Calculated properties

formula	symmetry	case	theory	remark	atomic p spin population ρ_p (PAW sphere) [electrons]
alpha-alumina	R-3c	Al vacancy (VAl), charge +1, spin 1, about C1 symmetry, nucleus: O with 4 Al at 1.86 to 2.07 Å, 2.28 Å from the atom with the most spin	HSE	the state is in doubt	0.131
alpha-quartz silica	P3₂21	O vacancy paired with Sn substituting for Si (VO–SnSi), charge -1, spin 1/2, about C1 symmetry, nucleus: O with 2 Si at 1.61 to 1.64 Å, 3.66 Å from the atom with the most spin	HSE	-	0.012